When Ag5Cu3 (I4mm) is calculated with DFT (PBEsol) (remark: without LO-TO splitting), the highest zone-center phonon is 211 cm-1.
We ran rVV10 on NbFeSe2 (P21/c, No. 14) (remark: without LO-TO splitting) and found that its highest zone-center phonon is 281 cm-1.
When BaMg2Bi2 (I4/mmm, No. 139) is calculated with DFT (PBEsol) (remark: without LO-TO splitting), the highest zone-center phonon is 239 cm-1.
We ran EAM (force field) on Fe2PtNi4 (Cm, No. 8) (remark: without LO-TO splitting) and found that its highest zone-center phonon is 296 cm-1.
We ran PET-MAD-S 1.6 (machine-learned potential) on Ag5Cu4 (Fmmm, No. 69) (remark: without LO-TO splitting) and found that its highest zone-center phonon is 229 cm-1.
When Ga3AlBAs5 (Imm2, No. 44) is calculated with MACE-MPA-0+D3(BJ) (machine-learned potential) (remark: without LO-TO splitting), the highest zone-center phonon is 411 cm-1.
We ran EAM (force field) on WFePt2 (P4/mmm, No. 123) (remark: without LO-TO splitting) and found that its highest zone-center phonon is 206 cm-1.
We ran PET-MAD-S 1.6 (machine-learned potential) on Ba2Sr8Mg (C2/m, No. 12) (remark: without LO-TO splitting) and found that its highest zone-center phonon is 106 cm-1.
We ran r2SCAN meta-GGA on Ti2PdCu2Zn2 (R-3m) (remark: without LO-TO splitting) and found that its highest zone-center phonon is 290 cm-1.
We ran DFT (PBEsol) on Li2CaI4 (C2/m, No. 12) (remark: without LO-TO splitting) and found that its highest zone-center phonon is 316 cm-1.
We ran PET-OMat-S (machine-learned potential) on Pb3SnSe2Te2 (Cm) (remark: without LO-TO splitting) and found that its highest zone-center phonon is 123 cm-1.
When V2Ru (P-3m1, No. 164) is calculated with DFT (PBEsol) (remark: without LO-TO splitting), the highest zone-center phonon is 289 cm-1.
We ran DFT (PBEsol) on MoRuAl4 (Cmmm, No. 65) (remark: without LO-TO splitting) and found that its highest zone-center phonon is 368 cm-1.
When VCo2Ga3 (P4/mmm, No. 123) is calculated with r2SCAN meta-GGA (remark: without LO-TO splitting), the highest zone-center phonon is 282 cm-1.
We ran DFT (PBEsol) on Ru2Ni2Cu3 (R3m, No. 160) (remark: without LO-TO splitting) and found that its highest zone-center phonon is 274 cm-1.
We ran DFT (PBEsol) on La4Te3S (R-3m, No. 166) (remark: without LO-TO splitting) and found that its highest zone-center phonon is 255 cm-1.
We ran PET-MAD-S 1.6 (machine-learned potential) on ScPtAg (P4/nmm) (remark: without LO-TO splitting) and found that its highest zone-center phonon is 209 cm-1.
We ran DFT (PBEsol) on Al5PSb4 (I-4, No. 82) (remark: without LO-TO splitting) and found that its highest zone-center phonon is 391 cm-1.
We ran MACE-MPA-0 (machine-learned potential) on ScPtNiGa (P63mc, No. 186) (remark: without LO-TO splitting) and found that its highest zone-center phonon is 219 cm-1.
We ran SevenNet-l3i5 (machine-learned potential) on RuCo2Ni2 (C2/m) (remark: without LO-TO splitting) and found that its highest zone-center phonon is 276 cm-1.
When NbV4Mn5 (P4/mmm, No. 123) is calculated with SevenNet-l3i5 (machine-learned potential) (remark: without LO-TO splitting), the highest zone-center phonon is 327 cm-1.
When PdNiSn (P-62m) is calculated with MACE-MPA-0 (machine-learned potential) (remark: without LO-TO splitting), the highest zone-center phonon is 210 cm-1.
We ran MACE-MPA-0 (machine-learned potential) on Ag5Al2 (R-3m) (remark: without LO-TO splitting) and found that its highest zone-center phonon is 226 cm-1.
When HfRhNiSn (F-43m, No. 216) is calculated with SevenNet-0 (machine-learned potential) (remark: without LO-TO splitting), the highest zone-center phonon is 147 cm-1.
We ran PET-OMAD-S (machine-learned potential) on Sr2Ir2Sn (C2/c, No. 15) (remark: without LO-TO splitting) and found that its highest zone-center phonon is 192 cm-1.
When TaNiSi (P-62m, No. 189) is calculated with SevenNet-l3i5 (machine-learned potential) (remark: without LO-TO splitting), the highest zone-center phonon is 391 cm-1.
We ran DFT (PBEsol) on Zr3MoAl2N2 (P3m1, No. 156) (remark: without LO-TO splitting) and found that its highest zone-center phonon is 554 cm-1.
When Rb4IrO4 (C2/m, No. 12) is calculated with MACE-MPA-0+D3(BJ) (machine-learned potential) (remark: without LO-TO splitting), the highest zone-center phonon is 641 cm-1.
We ran PET-OMat-S (machine-learned potential) on LaAuGaAl2 (Imm2, No. 44) (remark: without LO-TO splitting) and found that its highest zone-center phonon is 323 cm-1.
When FeIr5In4 (P4/mmm) is calculated with MACE-MPA-0 (machine-learned potential) (remark: without LO-TO splitting), the highest zone-center phonon is 208 cm-1.
We ran DFT (PBEsol) on Sc2HfZn6 (P6/mmm, No. 191) (remark: without LO-TO splitting) and found that its highest zone-center phonon is 235 cm-1.
When La2AsSe (P4/mmm, No. 123) is calculated with PET-MAD-S 1.6 (machine-learned potential) (remark: without LO-TO splitting), the highest zone-center phonon is 159 cm-1.